First-principles data

Formula	Case	Theory	Remark	Energy change of the surface reaction, each species adsorbed on its own [eV]
the reaction Mo(Cp)* → Mo* + (Cp)* on Mo(110) precovered with 10.7 O per nm²	1.12 nm² cell	optB88-vdW//rev-vdW-DF2	this method puts whole depositions too far uphill; the layer rearranges into a higher form than its reference, and a lower one may exist; the layer has a lower arrangement that the search missed	1.22
*CH3C(CH2)CHC(CH3)CH2O + *O → *CH3C(CH)CHC(CH3)CH2O + *OH on Ru(0001)	-	r2SCAN+rVV10//rev-vdW-DF2	not checked against measurements	0.23